crystal; symmetry; method; remark; volume [Å³ per atom]
Bi2RuFeO6; Pmm2; PET-OMat-S (machine-learned potential); doubtful: it relaxed to a cell whose proportions differ from the given one's by over 8%; 14.7